Simulation summary

DFT (PBEsol) run on orthorhombic MoPt2 (Immm), -1.5% uniaxial strain along [100] (remark: without LO-TO splitting) finished: highest phonon wavenumber at q = 0 (without LO–TO splitting) = 188 cm^-1